r2SCAN+U gives Ba4Mn2O7 [Cmce] an electrons per atom (filled shells, Ba 5p) of 5.8, a band centre from the valence band top (filled shells, Ba 5p) of -11.20 eV, an electrons per atom (filled shells, Mn 3d) of 5.0, a band centre from the valence band top (filled shells, Mn 3d) of -3.31 eV, an electrons per atom (filled shells, O 2p) of 5.3 and a band centre from the valence band top (filled shells, O 2p) of -2.07 eV. r2SCAN gives YCuZnGe2 [I-4m2, tetragonal] an electrons per atom (filled shells, Y 4d) of 2.3, a band centre from the Fermi level (filled shells, Y 4d) of -3.14 eV, an electrons per atom (filled shells, Cu 3d) of 9.7, a band centre from the Fermi level (filled shells, Cu 3d) of -3.89 eV, an electrons per atom (filled shells, Zn 3d) of 9.9 and a band centre from the Fermi level (filled shells, Zn 3d) of -8.39 eV. r2SCAN predicts that TiOs3Be8 [P3m1, trigonal] has an electrons per atom (filled shells, Ti 3d) of 2.8, a band centre from the Fermi level (filled shells, Ti 3d) of -2.45 eV, an electrons per atom (filled shells, Os 5d) of 6.8 and a band centre from the Fermi level (filled shells, Os 5d) of -3.48 eV. r2SCAN+rVV10 gives RbUS3 [Pm-3m, cubic] an electrons per atom (filled shells, Rb 4p) of 6.0, a band centre from the valence band top (filled shells, Rb 4p) of -10.11 eV, an electrons per atom (filled shells, U 6d) of 2.7, an electrons per atom (filled shells, U 5f) of 2.9, a band centre from the valence band top (filled shells, U 5f) of -1.09 eV and an electrons per atom (filled shells, S 3p) of 4.5. r2SCAN gives GaSnO2 [R-3m, rhombohedral] an electrons per atom (filled shells, Sn 5p) of 1.9, a band centre from the Fermi level (filled shells, Sn 5p) of -4.73 eV, an electrons per atom (filled shells, O 2p) of 4.9 and a band centre from the Fermi level (filled shells, O 2p) of -4.93 eV. r2SCAN gives NaBa3Os2O9 [P63/mmc] an electrons per atom (filled shells, Ba 5p) of 5.9, a band centre from the Fermi level (filled shells, Ba 5p) of -12.18 eV, an electrons per atom (filled shells, Os 5d) of 5.2, a band centre from the Fermi level (filled shells, Os 5d) of -5.22 eV, an electrons per atom (filled shells, O 2p) of 5.0 and a band centre from the Fermi level (filled shells, O 2p) of -3.63 eV. r2SCAN+rVV10 predicts that C6H8Cl4N4Pd [P2_1/c, monoclinic] has an electrons per atom (filled shells, H 1s) of 0.6, a band centre from the valence band top (filled shells, H 1s) of -8.11 eV, an electrons per atom (filled shells, Cl 3p) of 5.5 and a band centre from the valence band top (filled shells, Cl 3p) of -2.19 eV. r2SCAN predicts that Rh5Zn2Sn [I4/mmm, tetragonal] has an electrons per atom (filled shells, Rh 4d) of 8.4, a band centre from the Fermi level (filled shells, Rh 4d) of -2.33 eV, an electrons per atom (filled shells, Zn 3d) of 10, a band centre from the Fermi level (filled shells, Zn 3d) of -6.91 eV, an electrons per atom (filled shells, Sn 5s) of 1.3 and a band centre from the Fermi level (filled shells, Sn 5s) of -8.27 eV. r2SCAN+rVV10 gives SrMgSb2 [I4/mmm, tetragonal] an electrons per atom (filled shells, Sb 5s) of 1.8, a band centre from the Fermi level (filled shells, Sb 5s) of -9.15 eV, an electrons per atom (filled shells, Sb 5p) of 4.3 and a band centre from the Fermi level (filled shells, Sb 5p) of -2.37 eV. r2SCAN predicts that ordered LiGa0.25Al0.75O2 [R-3m, rhombohedral] has an electrons per atom (filled shells, Ga 4s) of 0.5, a band centre from the valence band top (filled shells, Ga 4s) of -5.44 eV, an electrons per atom (filled shells, Ga 4p) of 0.8, a band centre from the valence band top (filled shells, Ga 4p) of -3.50 eV, an electrons per atom (filled shells, Al 3p) of 0.7 and a band centre from the valence band top (filled shells, Al 3p) of -3.40 eV. r2SCAN+U predicts that MnMoO4 [Cmcm, orthorhombic] has an electrons per atom (filled shells, Mn 3d) of 5.1, a band centre from the valence band top (filled shells, Mn 3d) of -2.25 eV, an electrons per atom (filled shells, Mo 4d) of 3.4, a band centre from the valence band top (filled shells, Mo 4d) of -5.08 eV, an electrons per atom (filled shells, O 2p) of 4.8 and a band centre from the valence band top (filled shells, O 2p) of -3.60 eV. r2SCAN gives TiW2Si6 [C222, orthorhombic] an electrons per atom (filled shells, Ti 3d) of 3.3, a band centre from the Fermi level (filled shells, Ti 3d) of -2.38 eV, an electrons per atom (filled shells, W 5d) of 5.4, a band centre from the Fermi level (filled shells, W 5d) of -3.50 eV, an electrons per atom (filled shells, Si 3p) of 2.7 and a band centre from the Fermi level (filled shells, Si 3p) of -5.09 eV. r2SCAN+rVV10 predicts that RbAuTe [Pmma] has an electrons per atom (filled shells, Te 5p) of 4.8 and a band centre from the valence band top (filled shells, Te 5p) of -2.12 eV. r2SCAN predicts that ScTi2Pd8 [C2/m, monoclinic] has an electrons per atom (filled shells, Sc 3d) of 1.7, a band centre from the Fermi level (filled shells, Sc 3d) of -2.59 eV, an electrons per atom (filled shells, Ti 3d) of 2.7, a band centre from the Fermi level (filled shells, Ti 3d) of -2.52 eV, an electrons per atom (filled shells, Pd 4d) of 9.3 and a band centre from the Fermi level (filled shells, Pd 4d) of -3.21 eV. r2SCAN predicts that Y6AgGa2 [Immm, orthorhombic] has an electrons per atom (filled shells, Ga 4p) of 2.6 and a band centre from the Fermi level (filled shells, Ga 4p) of -1.67 eV. r2SCAN gives Au7Sn2Ge2 [C2/m, monoclinic] an electrons per atom (filled shells, Au 5d) of 9.7, a band centre from the Fermi level (filled shells, Au 5d) of -4.72 eV, an electrons per atom (filled shells, Sn 5s) of 1.7, a band centre from the Fermi level (filled shells, Sn 5s) of -7.09 eV, an electrons per atom (filled shells, Sn 5p) of 2.5 and a band centre from the Fermi level (filled shells, Sn 5p) of -3.62 eV. r2SCAN gives LaCu4Zn8 [I4/mmm, tetragonal] an electrons per atom (filled shells, Zn 3d) of 10 and a band centre from the Fermi level (filled shells, Zn 3d) of -7.49 eV. r2SCAN predicts that YZr3Ru4 [R-3m] has an electrons per atom (filled shells, Y 4d) of 2.2, a band centre from the Fermi level (filled shells, Y 4d) of -2.42 eV, an electrons per atom (filled shells, Zr 4d) of 2.8, a band centre from the Fermi level (filled shells, Zr 4d) of -2.59 eV, an electrons per atom (filled shells, Ru 4d) of 7.4 and a band centre from the Fermi level (filled shells, Ru 4d) of -2.31 eV. r2SCAN gives Ag5CuS3 [C2/m, monoclinic] an electrons per atom (filled shells, Ag 4d) of 9.8, a band centre from the Fermi level (filled shells, Ag 4d) of -4.39 eV, an electrons per atom (filled shells, Cu 3d) of 9.7, a band centre from the Fermi level (filled shells, Cu 3d) of -2.38 eV, an electrons per atom (filled shells, S 3p) of 4.9 and a band centre from the Fermi level (filled shells, S 3p) of -3.89 eV. r2SCAN predicts that BiSnIrO6 [P-31c] has an electrons per atom (filled shells, Sn 5p) of 0.8, a band centre from the Fermi level (filled shells, Sn 5p) of -5.26 eV, an electrons per atom (filled shells, Ir 5d) of 6.4, a band centre from the Fermi level (filled shells, Ir 5d) of -4.32 eV, an electrons per atom (filled shells, O 2p) of 4.9 and a band centre from the Fermi level (filled shells, O 2p) of -4.00 eV. r2SCAN+rVV10 predicts that C2HO2Br3 [C2/c, monoclinic] has an electrons per atom (filled shells, Br 4p) of 4.9 and a band centre from the valence band top (filled shells, Br 4p) of -1.48 eV. r2SCAN predicts that CaLa2Rh2 [P4/mbm, tetragonal] has an electrons per atom (filled shells, La 5d) of 2.2, a band centre from the Fermi level (filled shells, La 5d) of -2.03 eV, an electrons per atom (filled shells, La 4f) of 0.2, a band centre from the Fermi level (filled shells, La 4f) of -1.61 eV, an electrons per atom (filled shells, Rh 4d) of 8.5 and a band centre from the Fermi level (filled shells, Rh 4d) of -2.03 eV. r2SCAN predicts that La2ScZnO [P4/mmm, tetragonal] has an electrons per atom (filled shells, Zn 3d) of 10, a band centre from the Fermi level (filled shells, Zn 3d) of -6.94 eV, an electrons per atom (filled shells, O 2p) of 4.8 and a band centre from the Fermi level (filled shells, O 2p) of -5.93 eV. r2SCAN gives Ca3Zn2In4 [C2/m, monoclinic] an electrons per atom (filled shells, Zn 3d) of 10, a band centre from the Fermi level (filled shells, Zn 3d) of -7.58 eV, an electrons per atom (filled shells, In 5s) of 1.3, a band centre from the Fermi level (filled shells, In 5s) of -5.84 eV, an electrons per atom (filled shells, In 5p) of 3.0 and a band centre from the Fermi level (filled shells, In 5p) of -2.28 eV. r2SCAN predicts that Nb2AuSn [P4/mmm] has an electrons per atom (filled shells, Sn 5p) of 2.9 and a band centre from the Fermi level (filled shells, Sn 5p) of -4.04 eV. r2SCAN gives Na3AlS3 [P21/c] an electrons per atom (filled shells, Al 3p) of 1.7, an electrons per atom (filled shells, S 3p) of 5.1 and a band centre from the valence band top (filled shells, S 3p) of -1.40 eV. r2SCAN gives Zr6AgIn5 [Cmmm, orthorhombic] an electrons per atom (filled shells, Zr 4d) of 3.1, a band centre from the Fermi level (filled shells, Zr 4d) of -1.53 eV, an electrons per atom (filled shells, Ag 4d) of 9.7, a band centre from the Fermi level (filled shells, Ag 4d) of -5.06 eV, an electrons per atom (filled shells, In 5s) of 1.1 and a band centre from the Fermi level (filled shells, In 5s) of -6.12 eV. r2SCAN gives BaGa4Al3 [P4/mmm] an electrons per atom (filled shells, Ba 5p) of 5.9, a band centre from the Fermi level (filled shells, Ba 5p) of -13.76 eV, an electrons per atom (filled shells, Ga 4s) of 1.1, a band centre from the Fermi level (filled shells, Ga 4s) of -6.25 eV, an electrons per atom (filled shells, Ga 4p) of 2.1 and a band centre from the Fermi level (filled shells, Ga 4p) of -3.37 eV. r2SCAN gives wadeite-type Tl2TiSi3O9 an electrons per atom (filled shells, Si 3p) of 0.9, a band centre from the valence band top (filled shells, Si 3p) of -4.87 eV, an electrons per atom (filled shells, O 2p) of 5.1 and a band centre from the valence band top (filled shells, O 2p) of -2.97 eV. r2SCAN+rVV10 gives RbTlO [C2/m, monoclinic] an electrons per atom (filled shells, Rb 4p) of 5.9, a band centre from the valence band top (filled shells, Rb 4p) of -11.06 eV, an electrons per atom (filled shells, Tl 6s) of 1.5, a band centre from the valence band top (filled shells, Tl 6s) of -4.45 eV, an electrons per atom (filled shells, Tl 6p) of 1.1 and a band centre from the valence band top (filled shells, Tl 6p) of -1.88 eV. r2SCAN gives TiVRhGa [F-43m, cubic] an electrons per atom (filled shells, Ti 3d) of 2.9, a band centre from the valence band top (filled shells, Ti 3d) of -2.60 eV, an electrons per atom (filled shells, V 3d) of 3.9, a band centre from the valence band top (filled shells, V 3d) of -2.12 eV, an electrons per atom (filled shells, Rh 4d) of 8.3 and a band centre from the valence band top (filled shells, Rh 4d) of -3.56 eV. r2SCAN gives NdCu4Ag [F-43m, cubic] an electrons per atom (filled shells, Nd 5d) of 2.8, a band centre from the Fermi level (filled shells, Nd 5d) of -2.61 eV, an electrons per atom (filled shells, Cu 3d) of 9.7, a band centre from the Fermi level (filled shells, Cu 3d) of -3.01 eV, an electrons per atom (filled shells, Ag 4d) of 9.8 and a band centre from the Fermi level (filled shells, Ag 4d) of -5.02 eV.